- ZrMoN2(11-20) surface (space group No. 187), 7.4 Å thick film: PET-OMAD-S (machine-learned potential) surface energy 1.8 J/m²